{"formula": "Cu2ThSb2", "sg": "P-3m1", "xc": "r²SCAN+D3(BJ)-ATM+SOC", "density of electronic states g(E) within roughly 0.2 eV on either side of the Fermi level [states/eV per atom]": 0.094}
{"formula": "ordered Sn₂.₅Ge₁.₅C", "sg": "R3m", "case": "P = 4 GPa", "xc": "r²SCAN", "density of electronic states g(E) within roughly 0.2 eV on either side of the Fermi level [states/eV per atom]": 0.132}
{"formula": "ordered Ge₁.₅Si₁.₅C", "sg": "Cm", "xc": "r²SCAN+SOC", "density of electronic states g(E) within roughly 0.2 eV on either side of the Fermi level [states/eV per atom]": 0.070}
{"formula": "intermetallic Hf₃Bi", "sg": "Pm3̄n", "case": "same cell size and shape as Nb₃Bi", "xc": "WC", "density of electronic states g(E) within roughly 0.2 eV on either side of the Fermi level [states/eV per atom]": 1.081}
{"formula": "Ti4NiCu", "sg": "P4/mmm", "xc": "r²SCAN", "density of electronic states g(E) within roughly 0.2 eV on either side of the Fermi level [states/eV per atom]": 0.630, "Drude ħω_p (rms average over x, y and z) [eV]": 3.576, "ωp (basal plane) [eV]": 4.019, "intraband plasma energy for polarisation parallel to the c axis [eV]": 2.462, "direction-averaged ρλ [10⁻¹⁶ Ω m²]": 14.40, "bulk resistivity × MFP, basal plane [10⁻¹⁶ Ω m²]": 11.03}
{"formula": "Cl₆NO₂Pd", "sg": "Cmmm", "case": "P = 1.5 GPa", "xc": "r²SCAN+D3(BJ)", "density of electronic states g(E) within roughly 0.2 eV on either side of the Fermi level [states/eV per atom]": 0.569, "spin polarization near EF [%]": -69.54, "max. atomic spin moment ms [μB]": 0.137}
{"formula": "Hf₂SSe₂Te", "sg": "P3m1", "case": "[112̄0] axis strained uniaxially by +0.75%", "xc": "r²SCAN+rVV10", "density of electronic states g(E) within roughly 0.2 eV on either side of the Fermi level [states/eV per atom]": 0.169}
{"formula": "barium strontium copper arsenide BaSrCuAs₂", "sg": "Cmc2₁", "case": "+3% shear deformation between [001] and [010]", "xc": "GGA-PBEsol", "density of electronic states g(E) within roughly 0.2 eV on either side of the Fermi level [states/eV per atom]": 0.610, "E_strain [meV/atom]": 1.439, "σ_shear [GPa]": 0.583}
{"formula": "SrScPd2Al", "sg": "I-4m2", "xc": "LAK", "density of electronic states g(E) within roughly 0.2 eV on either side of the Fermi level [states/eV per atom]": 0.638}
{"formula": "VS2", "sg": "R3m", "xc": "SCAN+rVV10", "density of electronic states g(E) within roughly 0.2 eV on either side of the Fermi level [states/eV per atom]": 0.228, "average vF [10⁵ m/s]": 1.411, "spin polarization near EF [%]": -73.79, "max. atomic spin moment ms [μB]": 0.998}
{"formula": "TaMoCo4", "sg": "F-43m", "case": "on the lattice of HfMoCo4", "xc": "DFT-LDA", "density of electronic states g(E) within roughly 0.2 eV on either side of the Fermi level [states/eV per atom]": 1.808, "max. atomic spin moment ms [μB]": 0.000}
{"formula": "Lu₄NO₃", "sg": "Pm3̄m", "case": "same cell size and shape as Sc₄NO₃", "xc": "GGA-PBEsol", "density of electronic states g(E) within roughly 0.2 eV on either side of the Fermi level [states/eV per atom]": 0.215}
{"formula": "intermetallic HfTiMoPd", "sg": "P4mm", "xc": "GGA-PBEsol", "density of electronic states g(E) within roughly 0.2 eV on either side of the Fermi level [states/eV per atom]": 0.669, "average vF [10⁵ m/s]": 3.634, "arithmetic mean of the Voigt and Reuss shear moduli [GPa]": 59.98, "Young's modulus (Voigt–Reuss–Hill average) [GPa]": 161.3, "elastic constant C11 [GPa]": 267.4, "elastic constant C12 [GPa]": 138.6}
{"formula": "Cu₂SeSnTe₃Zn", "sg": "Cm", "xc": "r²SCAN-L", "density of electronic states g(E) within roughly 0.2 eV on either side of the Fermi level [states/eV per atom]": 0.069}
{"formula": "intermetallic Pd₂Ni", "sg": "I4/mmm", "xc": "PBEsol+SOC", "density of electronic states g(E) within roughly 0.2 eV on either side of the Fermi level [states/eV per atom]": 1.548, "max. atomic spin moment ms [μB]": 0.853, "max. abs. orbital moment on a single atom [μB]": 0.077}
{"formula": "intermetallic HfFe₅", "sg": "F4̄3m", "case": "P = 5 GPa", "xc": "PBEsol+SOC", "density of electronic states g(E) within roughly 0.2 eV on either side of the Fermi level [states/eV per atom]": 0.798, "max. atomic spin moment ms [μB]": 2.825, "max. abs. orbital moment on a single atom [μB]": 0.065}
{"formula": "CaCuGe", "sg": "P-6m2", "xc": "r²SCAN+SOC", "remark": "doubtful", "density of electronic states g(E) within roughly 0.2 eV on either side of the Fermi level [states/eV per atom]": 0.329, "average vF [10⁵ m/s]": 6.738}
{"formula": "ZrSi2-type hafnium digermanide", "case": "-1.5% (001) biaxial strain", "xc": "DFT-LDA", "density of electronic states g(E) within roughly 0.2 eV on either side of the Fermi level [states/eV per atom]": 0.270}
{"formula": "intermetallic Y₃LuCo₄", "sg": "Cm", "xc": "r²SCAN-L", "density of electronic states g(E) within roughly 0.2 eV on either side of the Fermi level [states/eV per atom]": 1.014}
{"formula": "AsCuGeSe", "sg": "R3m", "xc": "vdW-DF3-opt2", "density of electronic states g(E) within roughly 0.2 eV on either side of the Fermi level [states/eV per atom]": 0.180, "average vF [10⁵ m/s]": 4.295}
{"formula": "platinum palladium silicide PtPdSi", "sg": "P4/nmm", "xc": "vdW-DF-cx", "density of electronic states g(E) within roughly 0.2 eV on either side of the Fermi level [states/eV per atom]": 0.146}
{"formula": "niobium silicide Nb₂Si", "sg": "I4/mcm", "case": "same cell size and shape as Mo₂Si", "xc": "GGA-PBEsol", "density of electronic states g(E) within roughly 0.2 eV on either side of the Fermi level [states/eV per atom]": 0.678, "Drude ħω_p (rms average over x, y and z) [eV]": 4.146, "ωp (basal plane) [eV]": 3.627, "intraband plasma energy for polarisation parallel to the c axis [eV]": 5.025, "direction-averaged ρλ [10⁻¹⁶ Ω m²]": 12.72, "bulk resistivity × MFP, basal plane [10⁻¹⁶ Ω m²]": 14.90}
{"formula": "Sc2HfN2", "sg": "R-3m", "xc": "HSE", "density of electronic states g(E) within roughly 0.2 eV on either side of the Fermi level [states/eV per atom]": 0.404}
{"formula": "intermetallic ScTaIr₂", "sg": "Pm", "xc": "HSE", "density of electronic states g(E) within roughly 0.2 eV on either side of the Fermi level [states/eV per atom]": 0.354, "average vF [10⁵ m/s]": 5.341}